| compound | case | theory | remark | domain wall energy [mJ/m²] |
|---|---|---|---|---|
| 180° domain wall on the (010) plane of Pca2_1 HfO2 | with the tetragonal pattern reversed and the polar layers shifted by half a cell, at +1% biaxial strain across the polar axis | r2SCAN meta-GGA | not checked against measurements; the cell's two walls differ | 371.4 |